Simulation summary

* wurtzite AlN with Be on 8.33% of the cation sites and Si on 8.33% of the cation sites, stress-free, one quasi-random Al40Be4Si4N48 cell, single domain: r2SCAN+rVV10 clamped-ion contribution to the piezoelectric constant e33 -0.44 C m⁻², internal-strain part of the piezoelectric stress constant e33 1.86 C m⁻², frozen-ion elastic constant C33 488 GPa
* polar orthorhombic (Pca21) ZrO2 with Ge on 3.12% of the cation sites and Ti on 3.12% of the cation sites, stress-free, one quasi-random Zr30GeTiO64 cell, single domain, axis 1 the long one and 3 along the polarization as counted from fluorite: r2SCAN+rVV10 clamped-ion contribution to the piezoelectric constant e33 0.63 C m⁻², internal-strain part of the piezoelectric stress constant e33 -2.68 C m⁻², frozen-ion elastic constant C33 431 GPa
* polar orthorhombic (Pca21) ZrO2 with Se on 6.25% of the anion sites, stress-free, Zr32O60Se4 cell, single domain, axis 1 the long one and 3 along the polarization as counted from fluorite: r2SCAN+rVV10 clamped-ion contribution to the piezoelectric constant e33 0.43 C m⁻², internal-strain part of the piezoelectric stress constant e33 -2.44 C m⁻², frozen-ion elastic constant C33 373 GPa
* polar orthorhombic (Pca21) HfO2, (101) film at +3% biaxial strain, single domain, axis 1 the long one and 3 along the polarization as counted from fluorite: r2SCAN+rVV10 (remark: functionals disagree widely) clamped-ion contribution to the piezoelectric constant e33 0.58 C m⁻², internal-strain part of the piezoelectric stress constant e33 -2.65 C m⁻²
* Ti-doped polar orthorhombic HfO2 (Pca2₁) with Ti on 6.25% of cation sites, (111) film, -1% biaxial strain, Hf30Ti2O64 SQS cell, single domain, axis 1 = long axis, axis 3 ∥ P (fluorite reference): r2SCAN+rVV10 clamped-ion contribution to the piezoelectric constant e33 0.64 C m⁻², internal-strain part of the piezoelectric stress constant e33 -2.23 C m⁻², frozen-ion elastic constant C33 466 GPa
* AlN (wurtzite), Lu content 16.7% of cation sites, (0001) film, biaxial strain ε = +2%, one Al40Lu8N48 quasirandom cell, no domain walls: r2SCAN+rVV10 clamped-ion contribution to the piezoelectric constant e33 -0.35 C m⁻², internal-strain part of the piezoelectric stress constant e33 2.68 C m⁻², frozen-ion elastic constant C33 387 GPa
* polar orthorhombic (Pca21) ZrO2 with Ce on 6.25% of the cation sites, stress-free, one quasi-random Zr30Ce2O64 cell, single domain, axis 1 the long one and 3 along the polarization as counted from fluorite: r2SCAN+rVV10 clamped-ion contribution to the piezoelectric constant e33 0.66 C m⁻², internal-strain part of the piezoelectric stress constant e33 -2.44 C m⁻², frozen-ion elastic constant C33 416 GPa
* wurtzite AlN with Gd on 16.7% of the cation sites, (0001) film at +2% biaxial strain, one quasi-random Al40Gd8N48 cell, single domain: r2SCAN+rVV10 clamped-ion contribution to the piezoelectric constant e33 -0.43 C m⁻², internal-strain part of the piezoelectric stress constant e33 2.39 C m⁻², frozen-ion elastic constant C33 386 GPa
* polar orthorhombic (Pca21) ZrO2 with Gd on 3.12% of the cation sites and Ta on 3.12% of the cation sites, fully relaxed, one Zr30GdTaO64 special quasirandom structure (SQS), single-domain, x_1 along the long axis and x_3 along P, with P referenced to fluorite: r2SCAN+rVV10 clamped-ion contribution to the piezoelectric constant e33 0.66 C m⁻², internal-strain part of the piezoelectric stress constant e33 -2.39 C m⁻², frozen-ion elastic constant C33 422 GPa
* w-Al0.67Sc0.33N:(Ti,C) with Ti substituting 2.08% of cations and C substituting 2.08% of anions, cell and ions relaxed to zero stress, one Al31Sc16TiCN47 SQS cell, single ferroelectric domain: r2SCAN+rVV10 clamped-ion contribution to the piezoelectric constant e33 -0.50 C m⁻², internal-strain part of the piezoelectric stress constant e33 3.13 C m⁻², frozen-ion elastic constant C33 358 GPa
* wurtzite Al0.75Sc0.25N with In on 4.17% of the cation sites, stress-free, one quasi-random Al34Sc12In2N48 cell, single domain: r2SCAN+rVV10 clamped-ion contribution to the piezoelectric constant e33 -0.53 C m⁻², internal-strain part of the piezoelectric stress constant e33 2.64 C m⁻², frozen-ion elastic constant C33 387 GPa
* wurtzite GaN co-doped with Zn (16.7% of cation sites) and Ti (16.7% of cation sites), (0001) film, biaxial strain ε = 0%, one Ga32Zn8Ti8N48 quasirandom cell, no domain walls: r2SCAN+rVV10 clamped-ion contribution to the piezoelectric constant e33 -1.03 C m⁻², internal-strain part of the piezoelectric stress constant e33 2.00 C m⁻², frozen-ion elastic constant C33 417 GPa
* AlN (wurtzite), Sc content 8.33% of cation sites, (0001) film, biaxial strain ε = -3%, one Al44Sc4N48 quasirandom cell, no domain walls: r2SCAN+rVV10 clamped-ion contribution to the piezoelectric constant e33 -0.63 C m⁻², internal-strain part of the piezoelectric stress constant e33 1.73 C m⁻², frozen-ion elastic constant C33 505 GPa
* wurtzite GaN co-doped with Ca (4.17% of cation sites) and Zr (4.17% of cation sites), cell and ions relaxed to zero stress, one Ga44Ca2Zr2N48 SQS cell, single ferroelectric domain: r2SCAN+rVV10 clamped-ion contribution to the piezoelectric constant e33 -0.87 C m⁻², internal-strain part of the piezoelectric stress constant e33 1.89 C m⁻², frozen-ion elastic constant C33 428 GPa
* wurtzite GaN co-doped with Sr (12.5% of cation sites) and Zr (12.5% of cation sites), cell and ions relaxed to zero stress, one Ga36Sr6Zr6N48 SQS cell, single ferroelectric domain: r2SCAN+rVV10 clamped-ion contribution to the piezoelectric constant e33 -0.85 C m⁻², internal-strain part of the piezoelectric stress constant e33 1.82 C m⁻², frozen-ion elastic constant C33 366 GPa
* HfO2:Mg (Pca2₁, 3.12% cation-site substitution, 1.56% of O sites vacant for charge balance), (001) film, -1% biaxial strain, Hf31MgO63 SQS cell, single domain, axis 1 = long axis, axis 3 ∥ P (fluorite reference): r2SCAN+rVV10 clamped-ion contribution to the piezoelectric constant e33 0.60 C m⁻², internal-strain part of the piezoelectric stress constant e33 -1.55 C m⁻², frozen-ion elastic constant C33 457 GPa